We ran PBEsol on r2SCAN+rVV10 geometries on an anatase cell of 8 TiO₂ units with 1 In and 1 V occupying Ti positions (lowest arrangement found, stress-free, space group Cmm2, the ideal anatase cell's axes a ≤ b) (remark: not checked against measurements) and found that its average BEC of V along a is 4.48 e, its average V Born charge Z* parallel to b is 6.28 e, its avg. V Born effective charge (BEC, cc component) is 4.96 e, its average BEC of O along a is -3.17 e, its average O Born charge Z* parallel to b is -2.98 e and its avg. O Born effective charge (BEC, cc component) is -2.51 e.

We ran PBEsol on r2SCAN+rVV10 geometries on (V, N) co-doped rutile TiO₂ with 1 V replacing Ti and 1 N replacing O in 8 formula units (most stable configuration found, cell and ions fully relaxed, Cm symmetry, ideal rutile axes (a ≤ b)) (remark: not checked against measurements) and found that its average BEC of V along a is 5.36 e, its average V Born charge Z* parallel to b is 5.36 e, its avg. V Born effective charge (BEC, cc component) is 6.42 e, its average BEC of Ti along a is 6.14 e, its average Ti Born charge Z* parallel to b is 6.14 e and its avg. Ti Born effective charge (BEC, cc component) is 7.48 e.